TiAl₂Ac₃O₉ (C2/m) was studied in r²SCAN+U, where its effective hole mass 15° away from the [10−1] direction equals 9.2 m₀, its m* of holes at 20° from the normal to (001) equals 22 m₀ and its m*h,b equals 23 m₀. MnLiCsCl₆ (P312) was studied in r²SCAN+U+rVV10, where its ab-plane hole mass equals 4.8 m₀ and its c-axis hole mass mh,c equals 41 m₀. Cs₈Sb₂Se (Immm) was studied in r²SCAN+rVV10, where its m*h,b equals 0.66 m₀, its hole effective mass along [100] equals 1.4 m₀ and its c-axis hole mass mh,c equals 3.9 m₀. AlPS4 (P-1) was studied in r²SCAN+rVV10, where its valence-band hole effective mass at an angle of 12° to a equals 1.1 m₀, its effective hole mass 12° away from the [01−1] direction equals 2.2 m₀ and its effective hole mass 20° away from the [011] direction equals 4.3 m₀. Within r2SCAN, ZnCd₄S₅ (R3m) is found to have an ab-plane hole mass of 0.76 m₀ and a c-axis hole mass mh,c of 3.4 m₀. Within r2SCAN, ScMoO4F (C2/m) is found to have a m*h,b of 3.4 m₀, a m* of holes at 4° from the normal to (001) of 3.6 m₀ and a valence-band hole effective mass at an angle of 4° to a of 16 m₀. Within r²SCAN+rVV10, IrCdCsBr₆ (P312) is found to have an ab-plane hole mass of 4.7 m₀ and a c-axis hole mass mh,c of 13 m₀. SnMg₂Se₄ (Pnma) was studied in r²SCAN+rVV10, where its m*h,b equals 1.2 m₀, its hole effective mass along [100] equals 1.7 m₀ and its c-axis hole mass mh,c equals 2.3 m₀. fluorapatite (Ca₅P₃O₁₂F) was studied in r2SCAN, where its ab-plane hole mass equals 16 m₀ and its c-axis hole mass mh,c equals 6.9 m₀. Within r²SCAN+rVV10, LiOH (P4/nmm) is found to have an ab-plane hole mass of 3.1 m₀ and a c-axis hole mass mh,c of 3.7 m₀. Within r2SCAN, SnNpNa₂S₄ (P2/m) is found to have a m* of holes at 8° from the normal to (001) of 0.37 m₀, a m*h,b of 1.8 m₀ and a valence-band hole effective mass at an angle of 8° to a of 5.5 m₀. Within r²SCAN+rVV10, Cs₂GeSe₃ (C2/m) is found to have a m*h,b of 1.4 m₀, a m* of holes at 16° from the normal to (001) of 2.3 m₀ and a valence-band hole effective mass at an angle of 16° to a of 3.6 m₀.